Calculated properties

The reaction Si3H8(g) → SiH(SiH3)2* + H* (dissociative adsorption) at the two atoms of one dimer (bare Ge and bare Ge) on otherwise Cl-covered Ge(001)-2×1 (2.56 nm² cell) was studied in rev-vdW-DF2//r2SCAN+rVV10 (remark: not checked against measurements), where its E_ads of the unreacted molecule (negative = bound) equals -0.82 eV and its reaction energy with the separated reactants as the zero of energy, to the product equals -1.45 eV. The reaction O-H* + ZrCp(NMe2)3 → O-Zr(C5H5)(NMe2)2* + HNMe2 (first ligand exchange) on OH/H-terminated Si(100)-(2×1) (one of each per dimer, all OH on the same side of the dimer row) (1.18 nm² surface cell) was studied in HSE06-D3(BJ)//r2SCAN+rVV10 with a ωB97M-V cluster correction (remark: not checked against measurements), where its binding energy of the reactant to the surface (negative if bound) equals -1.06 eV, its net energy change from isolated reactants to isolated products equals -1.69 eV, its ΔE_rxn from separated reactants to products still adsorbed on the surface equals -1.93 eV and its ΔE for desorption of the volatile product equals 0.25 eV. Within ωB97M-V//r2SCAN+rVV10, the reaction O-SiHMe2* + O3 → O-SiHMe(OOOMe)* (oxidant's insertion; following O-H* + SiH2Me2 → O-SiHMe2* + H2; the grafted Si is bonded to one O of the surface) on alpha-cristobalite SiO2 (101) surface, single silanol coverage 4.9 /nm² (surface cell area 1.63 nm²) (remark: not checked against measurements) is found to have an E_ads of the unreacted molecule (negative = bound) of -0.33 eV and an energy change from the separated reactants to the product, at the best site located of -3.39 eV. Within HSE06-D3(BJ)//r2SCAN+rVV10, the reaction N2H4(g) → N2H3* + H* (dissociative adsorption; N2H3 goes to the In atom and H to the N atom) at two bonded surface atoms (bare In and bare N) on clean InN (10-10) facet (surface cell area 1.61 nm²) (remark: not checked against measurements) is found to have an E_ads of the unreacted molecule (negative = bound) of -1.81 eV and a reaction energy with the separated reactants as the zero of energy, to the product of -2.81 eV. The etch step (*N)SiCl3 + HF(g) → *NH + SiCl3F(g) (HF breaking the last Si-N back bond; once the site has reacted with 2 HCl) on β-Si3N4(0001) slab covered with 6.0 Cl/nm² and 6.0 NH/nm² (1.50 nm² supercell) was studied in HSE06-D3(BJ)//r2SCAN+rVV10 with a CCSD(T) cluster correction (remark: not checked against measurements; includes the strain of a crowded layer), where its adsorption energy ΔE_ads of the unreacted species (more negative = more strongly bound) equals -0.18 eV, its net energy change from isolated reactants to isolated products equals -1.41 eV, its E(adsorbed products) − E(separated reactants) equals -1.98 eV and its energy required to desorb the volatile reaction product equals 0.56 eV. The reaction OH* + H2S → SH* + H2O (surface group's replacement) on bixbyite In2O3(111) ALD starting surface with 3.4 bridging hydroxyls (OH) per nm² (surface cell area 1.78 nm²) was studied in HSE06-D3(BJ)//r2SCAN+rVV10 (remark: not checked against measurements), where its E_ads of the unreacted molecule (negative = bound) equals -0.63 eV. Within HSE06-D3(BJ)//r2SCAN+rVV10, the etch step (*C)2(*CH)CH + Br(g) → (*C)2(*CH)C• + HBr(g) (Br• taking H) on H-saturated diamond(100)-(2×1) dimer rows, one H per dimer atom (surface unit cell of 1.01 nm²) (remark: not checked against measurements; the gas has taken charge in one state, which semilocal DFT tends to put too low; without the halogen atom's spin-orbit coupling) is found to have an adsorption energy E_ads prior to reaction, with negative values for exothermic adsorption of -0.54 eV. The ligand transfer F* + Ga(NMe2)3 → NMe2* + GaF(NMe2)2, which hands NMe2 to a top In atom (originally bonded to 6 F) on InF3(01-12) (1.17 nm² cell) was studied in r2SCAN+rVV10 (remark: not checked against measurements), where its adsorption energy E_ads prior to reaction, with negative values for exothermic adsorption equals -3.05 eV, its reaction energy to the adsorbed products, referenced to the separated reactants, excluding desorption equals -2.33 eV and its energy of reaction from isolated reactants to desorbed products, with the surface in its most stable structure found equals -0.45 eV.